First-principles data

Hf0.5Zr0.5O2:Sr (9.38 cat%) in the monoclinic P21/c phase with compensating V_O on 4.69% of sites, σ = 0, single SQS configuration, Zr15Hf14Sr3O61; PBEsol (remark: not checked against measurements); average high-frequency dielectric constant ε_∞: 4.95
barium-doped tetragonal ZrO2 (space group P42/nmc) with Ba on 6.25% of its cation sites and compensating vacancies on 3.12% of its O sites, ε_xx = ε_yy = +2% referred to the polar phase's (111) plane, this phase's own lowest-energy orientation, one SQS realization, Zr30Ba2O62; r²SCAN+rVV10 (remark: not checked against measurements; the tetragonal cell is distorted, and is tetragonal only on average); average high-frequency dielectric constant ε_∞: 5.00
tetragonal (P42/nmc) ZrO2 with Ti on 6.25% of the cation sites, stress-free, one quasi-random Zr30Ti2O64 cell; r2SCAN (remark: not checked against measurements; the cell is held, and may deform if free); average high-frequency dielectric constant ε_∞: 5.13
Hf0.5Zr0.5O2 in the polar orthorhombic Pca2_1 structure with Y replacing 3.12% and Sc replacing 3.12% of the cations, charge-balanced by vacancies on 1.56% of the O sites, σ = 0, single SQS configuration, Hf15Zr15YScO63; HSE06 (remark: not checked against measurements); average high-frequency dielectric constant ε_∞: 4.49
polar orthorhombic HfO2 containing Zr on 75% of the cation sites in a planar arrangement, adjacent cation planes normal to the a axis being filled in turn, supercell of Zr24Hf8O64, σ_ij = 0 for all components; LDA (remark: not checked against measurements); average high-frequency dielectric constant ε_∞: 5.42
polar o-ZrO2 with 18.8% of the cations replaced by Sc and 4.69% of the O sites left vacant as compensation, σ = 0, single SQS configuration, Zr26Sc6O61; HSE06 (remark: not checked against measurements; the polar phase is strongly distorted; a more distorted form of the stress-free polar phase is lower); average high-frequency dielectric constant ε_∞: 4.53
HfO2:Sm (12.5 cat%) in the monoclinic P21/c phase with compensating V_O on 3.12% of sites, σ = 0, single SQS configuration, Hf28Sm4O62; r²SCAN+rVV10 (remark: not checked against measurements); average high-frequency dielectric constant ε_∞: 4.50
polar orthorhombic (Pca21) Hf0.5Zr0.5O2 with N on 6.25% of the anion sites and compensating vacancies on 3.12% of the O sites, stress-free, one quasi-random Hf16Zr16O58N4 cell; r²SCAN+rVV10 (remark: not checked against measurements); average high-frequency dielectric constant ε_∞: 5.09
Y,V-codoped polar orthorhombic ZrO2 (Pca2₁) with 9.38% Y and 9.38% V on the cation sites, σ = 0, single SQS configuration, Zr26Y3V3O64; r2SCAN (remark: not checked against measurements; the polar phase is strongly distorted); average high-frequency dielectric constant ε_∞: 5.13
monoclinic (P21/c) Hf0.5Zr0.5O2 with Y on 12.5% of the cation sites and Ta on 12.5% of the cation sites, stress-free, one quasi-random Hf12Zr12Y4Ta4O64 cell; r²SCAN+rVV10 (remark: not checked against measurements); average high-frequency dielectric constant ε_∞: 4.76
tetragonal (P42/nmc) ZrO2 with Nd on 6.25% of the cation sites and compensating vacancies on 1.56% of the O sites, stress-free, one quasi-random Zr30Nd2O63 cell; HSE06 (remark: not checked against measurements; the cell is held, and may deform if free); average high-frequency dielectric constant ε_∞: 4.68
yttrium-doped tetragonal HfO2 (P42/nmc) with a dopant cation fraction of 12.5%, compensating oxygen vacancies at a site fraction of 3.12% and the dopants filling neighboring cation planes one by one along the polar phase's c direction, supercell of Hf28Y4O62, σ_ij = 0 for all components; r²SCAN+rVV10 (remark: not checked against measurements; the tetragonal cell is distorted, and is tetragonal only on average); average high-frequency dielectric constant ε_∞: 4.61
cerium-doped tetragonal-phase ZrO2 (P42/nmc), doping level 3.12% of cation sites, σ = 0, single SQS configuration, Zr31CeO64; r2SCAN (remark: not checked against measurements); average high-frequency dielectric constant ε_∞: 5.14
polar orthorhombic (Pca21) HfO2 with Gd on 12.5% of the cation sites and Nb on 12.5% of the cation sites, stress-free, one quasi-random Hf24Gd4Nb4O64 cell; PBEsol (remark: not checked against measurements); average high-frequency dielectric constant ε_∞: 5.35
barium-doped tetragonal HfO2 (space group P42/nmc) with Ba on 6.25% of its cation sites and compensating vacancies on 3.12% of its O sites, ε_xx = ε_yy = 0% referred to the polar phase's (001) plane, this phase's own lowest-energy orientation, one SQS realization, Hf30Ba2O62; r²SCAN+rVV10 (remark: not checked against measurements; the tetragonal cell is distorted, and is tetragonal only on average); average high-frequency dielectric constant ε_∞: 4.66
ZrO2:Sr (9.38 cat%) in the monoclinic P21/c phase with compensating V_O on 4.69% of sites, σ = 0, single SQS configuration, Zr29Sr3O61; r2SCAN (remark: not checked against measurements); average high-frequency dielectric constant ε_∞: 4.64
polar orthorhombic (Pca21) ZrO2 with Bi on 6.25% of the cation sites and compensating vacancies on 1.56% of the O sites, stress-free, one quasi-random Zr30Bi2O63 cell; PBEsol (remark: not checked against measurements); average high-frequency dielectric constant ε_∞: 5.63
La+Ta co-substituted ZrO2 with the tetragonal P42/nmc structure (cation-site fractions: 6.25% La, 6.25% Ta), σ = 0, single SQS configuration, Zr28La2Ta2O64; r2SCAN (remark: not checked against measurements); average high-frequency dielectric constant ε_∞: 5.04
Hf0.5Zr0.5O2 in the polar orthorhombic Pca2_1 structure with Gd replacing 12.5% and Ti replacing 6.25% of the cations, charge-balanced by vacancies on 3.12% of the O sites, σ = 0, single SQS configuration, Hf13Zr13Gd4Ti2O62; LDA (remark: not checked against measurements; the polar phase is strongly distorted); average high-frequency dielectric constant ε_∞: 5.30
HfO2:Al,Si (P21/c monoclinic), Al on 12.5% and Si on 6.25% of cation sites, compensating vacancies on 3.12% of O sites, σ = 0, single SQS configuration, Hf26Al4Si2O62; r²SCAN+rVV10 (remark: not checked against measurements); average high-frequency dielectric constant ε_∞: 4.27
Hf0.5Zr0.5O2:Sr (6.25 cat%) in the monoclinic P21/c phase with compensating V_O on 3.12% of sites, σ = 0, single SQS configuration, Hf15Zr15Sr2O62; HSE06 (remark: not checked against measurements); average high-frequency dielectric constant ε_∞: 4.29
tetragonal P42/nmc Hf0.5Zr0.5O2 with N occupying 9.38% of anion sites and compensating V_O on 4.69% of O sites, σ = 0, single SQS configuration, Hf16Zr16O55N6; PBEsol (remark: not checked against measurements); average high-frequency dielectric constant ε_∞: 5.70
Y,Ta-codoped polar orthorhombic Hf0.5Zr0.5O2 (Pca2₁) with 3.12% Y and 3.12% Ta on the cation sites, σ = 0, single SQS configuration, Hf15Zr15YTaO64; r2SCAN (remark: not checked against measurements); average high-frequency dielectric constant ε_∞: 4.87
monoclinic P21/c Hf0.5Zr0.5O2 doped with 18.8% Ti on the cation sites, σ = 0, single SQS configuration, Hf13Zr13Ti6O64; LDA (remark: not checked against measurements); average high-frequency dielectric constant ε_∞: 5.54
silicon-doped tetragonal-phase HfO2 (P42/nmc), doping level 6.25% of cation sites, ε_xx = ε_yy = +1% referred to the polar phase's (001) plane, this phase's own lowest-energy orientation, one SQS realization, Hf30Si2O64; r²SCAN+rVV10 (remark: not checked against measurements; the tetragonal cell is distorted, and is tetragonal only on average); average high-frequency dielectric constant ε_∞: 4.58
strontium-doped tetragonal HfO2 (space group P42/nmc) with Sr on 3.12% of its cation sites and compensating vacancies on 1.56% of its O sites, ε_xx = ε_yy = -3% referred to the polar phase's (001) plane, this phase's own lowest-energy orientation, one SQS realization, Hf31SrO63; r2SCAN (remark: not checked against measurements; the tetragonal cell is distorted, and is tetragonal only on average); average high-frequency dielectric constant ε_∞: 4.67
monoclinic (P21/c) ZrO2 with Sr on 6.25% of the cation sites and compensating vacancies on 3.12% of the O sites, stress-free, one quasi-random Zr30Sr2O62 cell; r²SCAN+rVV10 (remark: not checked against measurements); average high-frequency dielectric constant ε_∞: 4.75
Lu+Ta co-substituted Hf0.5Zr0.5O2 with the tetragonal P42/nmc structure (cation-site fractions: 6.25% Lu, 6.25% Ta), σ = 0, single SQS configuration, Hf14Zr14Lu2Ta2O64; r²SCAN+rVV10 (remark: not checked against measurements); average high-frequency dielectric constant ε_∞: 4.93
polar orthorhombic (Pca21) Hf0.5Zr0.5O2 with S on 6.25% of the anion sites, σ = 0, single SQS configuration, Hf16Zr16O60S4; r²SCAN+rVV10 (remark: not checked against measurements); average high-frequency dielectric constant ε_∞: 5.32
tetragonal (P42/nmc) ZrO2, clamped to the polar phase's (101) plane at +1% biaxial strain, in its own lowest orientation; r²SCAN+rVV10 (remark: not checked against measurements); average high-frequency dielectric constant ε_∞: 5.09
strontium-doped tetragonal Hf0.5Zr0.5O2 (space group P42/nmc) with Sr on 3.12% of its cation sites and compensating vacancies on 1.56% of its O sites, ε_xx = ε_yy = +1% referred to the polar phase's (111) plane, this phase's own lowest-energy orientation, one SQS realization, Zr16Hf15SrO63; r2SCAN (remark: not checked against measurements; the tetragonal cell is distorted, and is tetragonal only on average); average high-frequency dielectric constant ε_∞: 4.84
tetragonal (P42/nmc) HfO2 co-doped with Gd on 12.5% and Si on 6.25% of the cation sites, with compensating vacancies on 3.12% of the O sites, σ = 0, single SQS configuration, Hf26Gd4Si2O62; r2SCAN (remark: not checked against measurements; the tetragonal cell is distorted, and is tetragonal only on average); average high-frequency dielectric constant ε_∞: 4.51